Calculated properties

* MnPt2Se6 (C2/m): r2SCAN+rVV10 conduction-band effective mass 0.80 m₀
* DyTa7O19 (P-6c2): DFT (r2SCAN) conduction-band effective mass 3.00 m₀